DFT results

We ran LAK on As2 Hg1 [No. 33] (fixed ZnAs₂ cell) and found that its average electron effective mass is 0.13 m_e.
When AsCu3 [Pm-3m] is calculated with OFR2, the ΔE_f is 0.0 eV per atom. Measurements on AsCu3 (phase not stated) find a formation enthalpy of -2.8 kcal/mol (298 K).
When Ag1 Al1 Sr1 [No. 189] is calculated with r2SCAN, the calculated bandgap is 0.0 eV.
We ran PBEsol on Au3Cu3Sn2 [Pmmm] and found that its density of states within about 0.2 eV of the Fermi energy is 0.346 states/eV per atom.
We ran SevenNet-0 (machine-learned potential) on CsHI2 [I4/mcm] (-1% uniaxial strain along [100]) and found that its mean atomic volume is 46 Å3/atom.
When Al4 Rh2 Ru1 [No. 160] (biaxially strained by +2% in the (0001) plane) is calculated with HISS, the calculated bandgap is 0.0 eV.
When Mo2 Nb1 Pt1 Se8 [No. 10] (pressurized to 2 GPa) is calculated with r2SCAN+rVV10, the unit-cell edge length a is 6.128 angstrom, the length of lattice vector b is 3.461 angstrom, the lattice parameter c is 11.70 angstrom, the density is 7.437 g/cm3, the average nearest-neighbor distance is 2.540 angstrom and the average Nb-site bond length (6 nearest neighbors) is 2.596 angstrom.
When ordered ZrPtTe₁.₅Se₂.₅ [No. 6] (uniaxial [010] strain of +1.6%) is calculated with r2SCAN+rVV10, the mean atomic volume is 26 Å3/atom.